Simulation summary

crystal, system, theory, remark, binding energy (positive if bound) relative to interstitial H 6.0 Å into the amorphous InGaZnO4 (Fermi level at the CBM of amorphous InGaZnO4) [eV]
"N substituting for O, with H added, near the a-SiO2/a-InGaZnO4 interface", 6.5 Å into the amorphous InGaZnO4 from interface 1, r²SCAN, one site in one model; not checked against measurements, 0.65